| Compound | Space group | Theory | Result |
|---|---|---|---|
| NaPdTeO₆ | P-31c, #163 | r²SCAN | Vzz at the Na nucleus -0.42 ×10²¹ V/m²; ηQ(Na) 0.00; absolute value of the nuclear quadrupole coupling constant of sodium 1.05 MHz; highest-frequency Na NQR line 0.527 MHz; Vzz at the Te nucleus 6.37 ×10²¹ V/m²; ηQ(Te) 0.00 |
| Cs₃Zn₂PaO₆ | P-3m1, #164 | r²SCAN | Vzz at the O nucleus 4.54 ×10²¹ V/m²; ηQ(O) 0.48; absolute value of the nuclear quadrupole coupling constant of oxygen 2.81 MHz; highest-frequency O NQR line 0.809 MHz |